{"formula": "As₂Eu₂OSr₂", "sg": "I4/mmm, No. 139", "xc": "r2SCAN+rVV10", "average volume per atom [Å³/atom]": 26}